Computed values

With r2SCAN, we obtain for NaPb in No. 142 a second-order elastic constant C11 of 30.1 GPa, a second-order elastic constant C12 of 9.8 GPa, a second-order elastic constant C13 of 12.6 GPa, a second-order elastic constant C33 of 31.4 GPa, a second-order elastic constant C44 of 13.0 GPa and a second-order elastic constant C66 of 10.7 GPa.
With r2SCAN, we obtain for Ba₃In₄Ge₂ in No. 12 a second-order elastic constant C46 of -2.8 GPa.
With r2SCAN+U, we obtain for Mg₅NiO₆ in No. 12 a second-order elastic constant C46 of -14.7 GPa.
Calculations on Rb3CuCl5 in Ibam with r2SCAN+rVV10 yield a second-order elastic constant C11 of 23.5 GPa, a second-order elastic constant C12 of 8.7 GPa, a second-order elastic constant C13 of 14.3 GPa, a second-order elastic constant C22 of 28.4 GPa, a second-order elastic constant C23 of 12.5 GPa and a second-order elastic constant C33 of 28.2 GPa.
Calculations on BaNiIrP₂ in No. 119 with r2SCAN (remark: elastically unstable) yield a second-order elastic constant C11 of 161 GPa, a second-order elastic constant C12 of 38.0 GPa, a second-order elastic constant C13 of 64.5 GPa, a second-order elastic constant C33 of 124 GPa, a second-order elastic constant C44 of 35.4 GPa and a second-order elastic constant C66 of -2.3 GPa.
Calculations on Ca₂MgAl in No. 225 with r2SCAN yield a second-order elastic constant C11 of 46.7 GPa, a second-order elastic constant C12 of 27.4 GPa and a second-order elastic constant C44 of 41.0 GPa.
Calculations on LaMg₆Ag₂ in No. 123 with r2SCAN yield a second-order elastic constant C11 of 56.1 GPa, a second-order elastic constant C12 of 41.6 GPa, a second-order elastic constant C13 of 45.2 GPa, a second-order elastic constant C33 of 52.6 GPa, a second-order elastic constant C44 of 34.3 GPa and a second-order elastic constant C66 of 30.8 GPa.
Calculations on C11H18O4 in P21 with r2SCAN+rVV10 yield a second-order elastic constant C44 of 10.2 GPa, a second-order elastic constant C55 of 6.6 GPa, a second-order elastic constant C66 of 6.8 GPa, a second-order elastic constant C15 of 2.4 GPa, a second-order elastic constant C25 of 3.4 GPa and a second-order elastic constant C35 of 4.2 GPa.
With r2SCAN, we obtain for Yb2In in Pnma a second-order elastic constant C11 of 49.7 GPa, a second-order elastic constant C12 of 24.2 GPa, a second-order elastic constant C13 of 14.3 GPa, a second-order elastic constant C22 of 76.0 GPa, a second-order elastic constant C23 of 30.0 GPa and a second-order elastic constant C33 of 70.3 GPa.
With r2SCAN, we obtain for HfZrCN in No. 160 a second-order elastic constant C11 of 508 GPa, a second-order elastic constant C12 of 124 GPa, a second-order elastic constant C13 of 138 GPa, a second-order elastic constant C33 of 482 GPa, a second-order elastic constant C44 of 195 GPa and a second-order elastic constant C14 of 12.6 GPa.
Calculations on Ba₂SiO₂S₂ in No. 11 with r2SCAN yield a second-order elastic constant C46 of 2.8 GPa.
Calculations on TiNiPd in No. 12 with r2SCAN yield a second-order elastic constant C46 of -12.5 GPa.
With r2SCAN+rVV10, we obtain for Ag3As11 in Cm a second-order elastic constant C44 of 24.6 GPa, a second-order elastic constant C55 of 19.7 GPa, a second-order elastic constant C66 of 18.4 GPa, a second-order elastic constant C15 of 3.6 GPa, a second-order elastic constant C25 of -0.4 GPa and a second-order elastic constant C35 of -0.9 GPa.
Calculations on ZrNiPt in Cmcm with r2SCAN yield a second-order elastic constant C11 of 289 GPa, a second-order elastic constant C12 of 185 GPa, a second-order elastic constant C13 of 131 GPa, a second-order elastic constant C22 of 230 GPa, a second-order elastic constant C23 of 133 GPa and a second-order elastic constant C33 of 370 GPa.
With r2SCAN, we obtain for GeSi₂O₆ in No. 15 a second-order elastic constant C44 of 25.6 GPa, a second-order elastic constant C55 of 29.3 GPa, a second-order elastic constant C66 of 49.0 GPa, a second-order elastic constant C15 of 8.9 GPa, a second-order elastic constant C25 of -7.6 GPa and a second-order elastic constant C35 of -9.6 GPa.
With r2SCAN, we obtain for Y₂Mo₂Si₂C in No. 12 a second-order elastic constant C44 of 110 GPa, a second-order elastic constant C55 of 85.8 GPa, a second-order elastic constant C66 of 80.0 GPa, a second-order elastic constant C15 of 33.3 GPa, a second-order elastic constant C25 of -0.6 GPa and a second-order elastic constant C35 of 1.0 GPa.